DFT results

Compound  Symmetry  Functional  Remark  Theoretical energy gap [eV]
C28H30O2S2  P-1  HSE06+D3(BJ)  doubtful: the cell isn't fully relaxed  1.6